Relaxed structures from a DFT study of Si on Ga's site next to a vacancy of As in InGaAs2 (P-4m2); In and Ga in alternate (001) planes (the real alloy is mostly random)

They can include metastable forms, forms that only their symmetry keeps from distorting, and reference structures, such as a clean host or a free molecule. Many lattices were held, and may come from another functional. Learned potentials proposed many of the starting structures, and made any amorphous part.

A supercell with the defect (31 As, 15 Ga, 16 In and 1 Si atoms), relaxed in r2SCAN:
63
Lattice="8.306 -8.306 0 8.306 8.306 0 0 0 11.8449" pbc="T T T"
In 12.419 -4.169 0.045
In 4.175 -4.14 0.002
In 8.286 -4.138 0.002
In 8.346 4.136 0.047
As 4.199 -2.018 1.536
As 8.258 -2.017 1.536
As 8.32 -6.234 1.589
As 12.441 -2.06 1.594
As 4.172 2.013 1.563
As 8.287 2.01 1.561
As 12.445 2.07 1.588
As 8.323 6.247 1.594
Ga 2.112 -2.056 2.93
Ga 6.229 -2.139 2.946
Ga 10.346 -2.056 2.929
Ga 14.535 -2.069 2.95
Ga 14.535 2.043 2.945
Ga 2.105 2.056 2.947
Ga 6.23 2.098 2.94
Ga 10.354 2.055 2.945
As 6.229 -4.203 4.329
As 10.357 -4.155 4.3
As 2.107 -0.014 4.342
As 6.229 -0.023 4.285
As 10.354 -0.014 4.342
As 14.535 -0.014 4.333
As 6.23 4.163 4.325
As 10.407 4.15 4.299
In 8.3 -4.171 5.939
In 12.44 -4.1 5.9
In 4.21 -0.054 5.935
In 8.249 -0.054 5.933
In 0.015 -0.001 5.921
In 12.445 -0.001 5.923
In 12.465 4.135 5.938
In 8.326 4.206 5.901
As 8.328 -6.253 7.543
As 12.426 -2.062 7.55
As 4.15 2.071 7.501
As 8.308 2.071 7.5
As 12.436 2.054 7.543
As 8.339 6.245 7.55
As 4.267 -2.121 7.574
As 8.192 -2.121 7.573
Ga 6.23 2.477 8.693
Ga 2.15 -2.065 8.903
Ga 10.309 -2.065 8.902
Ga 14.536 -2.007 8.892
Ga 14.535 2.045 8.884
Ga 2.098 2.055 8.927
Ga 10.36 2.055 8.926
Si 6.23 -1.981 9.09
As 6.23 -4.164 10.187
As 10.373 -4.158 10.253
As 2.334 -0.007 10.301
As 10.124 -0.007 10.299
As 14.535 0.013 10.299
As 10.392 4.148 10.253
As 6.23 4.252 10.319
In 4.721 0.022 11.687
In 7.735 0.02 11.683
In 0.123 0.007 11.824
In 12.334 0.005 11.823

A supercell with the defect (31 As, 15 Ga, 16 In and 1 Si atoms), relaxed in HSE06:
63
Lattice="8.306 -8.306 0 8.306 8.306 0 0 0 11.8449" pbc="T T T"
In 12.419 -4.17 0.045
In 8.346 4.136 0.045
As 4.2 -2.023 1.535
As 8.258 -2.023 1.536
As 8.32 -6.236 1.583
As 12.442 -2.06 1.591
As 4.171 2.016 1.563
As 8.288 2.015 1.562
As 12.445 2.07 1.582
As 8.322 6.246 1.59
Ga 2.111 -2.057 2.929
Ga 6.229 -2.139 2.949
Ga 10.347 -2.057 2.93
Ga 14.535 2.044 2.943
Ga 2.102 2.057 2.948
Ga 6.23 2.099 2.943
Ga 10.357 2.057 2.948
Ga 14.535 -2.068 2.952
As 6.229 -4.204 4.333
As 10.358 -4.154 4.305
As 2.107 -0.014 4.347
As 6.229 -0.022 4.29
As 10.352 -0.014 4.346
As 14.535 -0.012 4.338
As 6.23 4.165 4.331
As 10.407 4.152 4.305
In 8.3 -4.173 5.937
In 12.44 -4.102 5.901
In 4.21 -0.057 5.935
In 8.248 -0.057 5.935
In 0.015 0 5.921
In 12.443 -0.001 5.922
In 12.466 4.133 5.938
In 8.326 4.204 5.901
As 8.329 -6.252 7.54
As 12.425 -2.061 7.545
As 4.147 2.069 7.496
As 8.311 2.069 7.496
As 12.436 2.054 7.54
As 8.34 6.245 7.545
As 4.272 -2.125 7.569
As 8.188 -2.126 7.568
Ga 6.229 2.483 8.684
Ga 2.153 -2.062 8.899
Ga 10.306 -2.063 8.9
Ga 14.535 -2.007 8.89
Ga 14.535 2.048 8.883
Ga 2.096 2.056 8.93
Ga 10.362 2.056 8.93
Si 6.23 -1.978 9.084
As 6.229 -4.159 10.185
As 10.373 -4.155 10.257
As 2.336 -0.007 10.305
As 10.124 -0.007 10.304
As 14.535 0.015 10.302
As 10.392 4.151 10.256
As 6.229 4.254 10.322
In 4.715 0.019 11.7
In 7.745 0.019 11.698
In 4.177 -4.141 11.843
In 8.282 -4.141 11.843
In 0.124 0.004 11.821
In 12.335 0.003 11.822

A supercell with the defect (31 As, 15 Ga, 16 In and 1 Si atoms), relaxed in PBEsol:
63
Lattice="8.306 -8.306 0 8.306 8.306 0 0 0 11.8449" pbc="T T T"
In 12.419 -4.175 0.047
In 4.173 -4.135 0.005
In 8.286 -4.135 0.006
In 8.345 4.132 0.047
As 4.2 -2.007 1.532
As 8.258 -2.005 1.532
As 4.169 1.987 1.543
As 8.29 1.988 1.544
As 8.321 -6.23 1.592
As 12.443 -2.061 1.593
As 12.444 2.075 1.592
As 8.321 6.246 1.593
Ga 2.108 -2.056 2.929
Ga 6.229 -2.14 2.944
Ga 10.351 -2.055 2.929
Ga 14.535 2.044 2.948
Ga 2.107 2.052 2.947
Ga 6.229 2.083 2.921
Ga 10.352 2.052 2.947
Ga 6.229 6.23 2.953
As 6.23 -4.2 4.332
As 10.352 -4.155 4.301
As 2.107 -0.016 4.345
As 6.229 -0.025 4.282
As 10.352 -0.017 4.346
As 14.535 -0.016 4.333
As 6.229 4.148 4.317
As 10.411 4.151 4.301
In 4.162 -4.161 5.944
In 8.296 -4.158 5.947
In 12.443 -4.102 5.897
In 4.212 -0.055 5.937
In 8.246 -0.053 5.937
In 0.013 0.003 5.922
In 12.445 0.002 5.923
In 8.32 4.205 5.897
As 8.327 -6.247 7.542
As 12.43 -2.063 7.544
As 4.15 2.072 7.498
As 8.31 2.073 7.499
As 12.439 2.059 7.542
As 8.335 6.245 7.544
As 4.273 -2.112 7.589
As 8.185 -2.109 7.591
Ga 6.229 2.454 8.719
Ga 2.144 -2.065 8.898
Ga 10.315 -2.065 8.898
Ga 14.535 -2.012 8.889
Ga 2.097 2.056 8.924
Ga 10.362 2.057 8.924
Ga 14.536 2.052 8.885
Si 6.228 -1.956 9.124
As 6.229 -4.157 10.195
As 10.372 -4.156 10.254
As 2.323 -0.007 10.298
As 10.138 -0.007 10.297
As 14.536 0.016 10.296
As 10.391 4.151 10.254
As 6.229 4.256 10.326
In 4.72 0.007 11.647
In 7.742 0.009 11.646
In 0.116 0.011 11.829
In 12.344 0.01 11.829

A supercell with the defect (31 As, 15 Ga, 16 In and 1 Si atoms), relaxed in RPBE:
63
Lattice="8.306 -8.306 0 8.306 8.306 0 0 0 11.8449" pbc="T T T"
In 4.175 -4.119 0.013
In 8.283 -4.119 0.013
In 12.415 -4.182 0.062
In 8.349 4.124 0.061
As 4.201 -1.962 1.503
As 8.258 -1.963 1.503
As 4.16 1.959 1.529
As 8.299 1.96 1.53
As 8.321 -6.225 1.593
As 12.444 -2.058 1.596
As 12.443 2.082 1.594
As 8.321 6.247 1.596
Ga 6.229 -2.119 2.922
Ga 2.115 -2.043 2.921
Ga 10.343 -2.043 2.921
Ga 14.535 2.045 2.946
Ga 6.229 2.079 2.901
Ga 2.108 2.049 2.951
Ga 10.351 2.049 2.952
Ga 6.229 6.225 2.959
As 6.23 -4.187 4.311
As 10.358 -4.15 4.298
As 6.228 -0.018 4.281
As 14.534 -0.017 4.332
As 6.23 4.134 4.314
As 10.408 4.156 4.299
As 2.11 -0.016 4.356
As 10.346 -0.016 4.356
In 8.293 -4.151 5.937
In 4.168 -4.15 5.937
In 12.451 -4.119 5.909
In 0.01 -0.002 5.927
In 4.217 -0.047 5.948
In 8.238 -0.049 5.949
In 12.446 -0.001 5.926
In 8.315 4.187 5.909
As 8.323 -6.242 7.535
As 12.428 -2.07 7.547
As 4.161 2.061 7.529
As 8.297 2.06 7.529
As 12.442 2.064 7.535
As 8.336 6.235 7.548
As 4.293 -2.109 7.601
As 8.164 -2.109 7.601
Ga 6.229 2.35 8.825
Ga 2.149 -2.073 8.895
Ga 10.309 -2.073 8.895
Ga 14.535 -2.027 8.894
Ga 2.089 2.058 8.92
Ga 10.37 2.058 8.92
Ga 14.535 2.056 8.881
Si 6.228 -1.95 9.135
As 6.229 -4.145 10.192
As 10.372 -4.158 10.257
As 2.313 -0.009 10.288
As 10.148 -0.009 10.288
As 14.536 0.014 10.294
As 10.392 4.148 10.257
As 6.229 4.243 10.341
In 4.731 0.031 11.56
In 7.734 0.033 11.563
In 0.116 0.013 11.829
In 12.345 0.014 11.83
